Simulation summary

homogeneous gas-phase silylation step ZrF4 + SiH2Cl2 → Zr(SiHCl2)F3 + HF | transition-state theory with Eckart tunneling on PBE0-D3(BJ)//ωB97X-D3(BJ) (remark: not checked against measurements) | base-10 logarithm of the limiting high-pressure rate constant k∞ in cm³ molecule⁻¹ s⁻¹ at 100 °C: -40.6 | base-10 logarithm of the limiting high-pressure rate constant k∞ in cm³ molecule⁻¹ s⁻¹ at 200 °C: -34.9 | base-10 logarithm of the limiting high-pressure rate constant k∞ in cm³ molecule⁻¹ s⁻¹ at 300 °C: -31.2 | base-10 logarithm of the limiting high-pressure rate constant k∞ in cm³ molecule⁻¹ s⁻¹ at 400 °C: -28.6
ZrHfO4 (Pc), Y-F pair (Y(Hf)–F(O)), ordered alloy, lowest-energy configuration for each charge state | DFT-r2SCAN (remark: not checked against measurements) | P_min (q = 0), lowest principal value of the elastic dipole tensor Pij (P > 0 for expansion): 6.5 eV | intermediate eigenvalue of the elastic dipole tensor in charge state 0 (positive for lattice expansion): 8.8 eV | largest principal value of the elastic dipole tensor in charge state 0 (positive for lattice expansion): 12.6 eV
Mo (Im-3m), randomly placed Cu atoms on Mo sites, 3.0 per 100 lattice sites, atoms at rest, averaged over directions | LDA + Kubo-Greenwood on PBEsol geometries | residual (zero-temperature) resistivity: 19.7 uOhm cm | residual electrical resistivity normalized by defect concentration: 6.6 μΩ cm per % of sites
reaction [Sc(NO3)(H2O)5]²⁺ ⇌ [Sc(NO3)(OH)(H2O)4]⁺ + H⁺ in aqueous solution, ligand, in any protonation state: nitrate | ωB97M-V/C-PCM//B3LYP-D4 with no outer waters and a literature proton hydration energy (remark: the same calculation in ωB97M-V/SMD missed its lab check) | negative base-10 logarithm of the acid dissociation constant at 25 °C: -5.2
bare CoSi2(111), ending in a Si-Co-Si trilayer, intact adsorbed SiI4, coverage 0.91 per nm² | r2SCAN on r2SCAN+rVV10 geometries (remark: at best metastable, as a reacted form is lower) | Φ (with adsorbate): 4.62 eV
α-Al2O3 (R-3c), C on Al's site next to Mg on Al's site, charge +1, spin 1/2, about C1 symmetry, nucleus: Mg with 6 O at 1.94 to 2.27 Å, part of the defect, 1.96 Å from the atom with the most spin | DFT-HSE06 (remark: the isotropic part lacks core polarization) | ²⁵Mg isotropic hyperfine coupling constant: 2.83 MHz | ²⁵Mg axial hyperfine parameter b (A∥ = a + 2b): -0.32 MHz
zircon-type ZrSiO4, N-N pair (N(O)–N(O)), charge +1, spin 1/2, about C1 symmetry, nucleus: Si with 3 O at 1.60 to 1.61 Å and 1 N at 1.78 Å, 1.78 Å from the atom with the most spin | DD-PBE0 on HSE06 geometries (remark: a lower, rearranged state exists; the isotropic part lacks core polarization) | ²⁹Si a_iso: 21.2 MHz | ²⁹Si dipolar hyperfine coupling T (A∥ = a_iso + 2T): -0.61 MHz
(0001) face of wurtzite-structure ZnO after hydroxylation, carrying 5.6 OH bridges per nm², O atom (in CH3O; bonded to C, and to 3 Zn of the surface) of the adsorbed product of the step OH* + MeOH → OMe* + H2O, 0.92 nm⁻² coverage | r2SCAN ΔSCF on r2SCAN+rVV10 geometries (remark: not checked against measurements; the slab has an unscreened polarization field; the product may have lower forms) | O 1s XPS chemical shift referenced to gaseous methanol (O bonded to H and C): -4.77 eV | initial-state part of the O 1s shift (relative to O bonded to H and C in gaseous MeOH): -1.68 eV | final-state (screening) part of the O 1s shift (relative to O bonded to H and C in gaseous MeOH): -3.09 eV
amorphous In2O3, O atom (bonded to 3 In; 3.56 Å from the defect) at an O vacancy with one H 2.8 Å away (charge -1; as H on metal; the missing O was bonded to 4 In; the metals nearest to the vacant site are In at 1.8 Å, In at 2.1 Å, In at 2.1 Å, In at 2.6 Å and In at 3.7 Å) | DFT-r2SCAN (remark: not checked against measurements; a learned potential made the glass; it may ionize in a larger cell; metals trap two of the electrons, and in HSE06 such forms are almost never as stable as charge +1; without the cell's charged background, about 0.2 eV higher per unit of positive charge; with the core hole its sign may differ) | ΔEB(O 1s, initial state) with respect to the pristine-film O average: -0.34 eV | O 1s binding energy shift without final-state effects, relative to the same atom in the absence of the defect: -0.16 eV
wurtzite ZnO with Ca on 25% of the cation sites, (0001) film at 0% biaxial strain, one quasi-random Zn36Ca12O48 cell, uniform polarization reversal through the layered hexagonal structure | DFT (LDA) (remark: the same calculation in r2SCAN+rVV10 missed its lab check; real films switch at far lower fields) | forward intrinsic coercive field (maximum-slope estimate from the switching path): 21.7 MV/cm | ideal coercive field from the steepest point of the switching energy profile, backward: 21.1 MV/cm
cleavage of the Ge-Ge linkage in the Ge cluster model GeH(GeH3)2-GeH3 by aqueous HF together with H3O⁺, 3 additional explicit waters, 1 M preassociated etchant, dissociative mechanism | ωB97M-V/SMD//B3LYP-D4 (remark: this method missed its lab check; ωB97M-V's barriers for Ge and SiGe are far above those from measured etch rates) | free energy of activation ΔG_act (25 °C, max. rise from reactants or any prior minimum): 173.4 kJ mol⁻¹ | log10(k_Eyring/s⁻¹) per bond at 25 °C with 1 mol/L pre-associated etchant: -17.6
rock-salt PbSe, interstitial F atom (F(i)) | HSE06 + a hydrogenic model with r2SCAN's band mass (remark: a lower state may be missing; spin-orbit coupling matters here, and is left out; this method missed its lab check) | E(0/−1) - E_VBM: 0.00 eV | E_CBM - E(0/−1): 0.72 eV
excess nitrogen atom in a-W36Si14N50, in equilibrium with ideal N2(g), most favorable site 50% filled, mean across cells | DFT-r2SCAN (remark: not checked against measurements; the glass itself settled at a site, which makes this unsure; a learned potential made the glass) | base-10 logarithm of the gas pressure in bar at 25 °C: -43.2 | base-10 logarithm of the gas pressure in bar at 100 °C: -32.6 | base-10 logarithm of the gas pressure in bar at 400 °C: -14.0
tetragonal SiO2 (P4_12_12), α-cristobalite type, shear plane (010), shear direction [100], other stresses relaxed to zero | DFT-r2SCAN | shear-induced dilatation at 21% shear strain: -5.5 % | shear-induced dilatation at 24.5% shear strain: -7.0 % | shear-induced dilatation at 28% shear strain: -8.5 % | shear-induced dilatation at 31.5% shear strain: -9.8 % | shear-induced dilatation at 35% shear strain: -11.0 % | shear-induced dilatation at 38.5% shear strain: -12.2 %
amorphous HfO2 surface model (OH coverage = 6.7 nm⁻²), band of the Hf-O stretch of OH bonded to two Hf (mixed with the Hf-Cl stretch of Cl bonded to Hf; the lower in wavenumber of 2 such; one mode per cell) at the reacting site after the step O-HfCl3* + H2O → O-HfCl2(OH)* + HCl (earlier: HfCl4 binds at O-H and loses Cl as HCl), simulation cell of 1.2 nm² | rev-vdW-DF2 (remark: not checked against measurements; one small patch, and a learned potential made the glass; the product may have lower forms; less sure, as it couples to atoms that were held) | infrared intensity per cell for polarization perpendicular to the surface: 6.3 km/mol
BeSe (F-43m), (111) surface, 20.9 Å slab, relaxed in the 1×1 cell, cut between atomic planes 2.24 Å apart, with Be outermost on one side and Se on the other | DFT-r2SCAN (remark: may depend on the slab's thickness) | E_vac − EF (on the side cut with Be outermost): 2.9 eV | E_vac − EF (on the side cut with Se outermost): 7.1 eV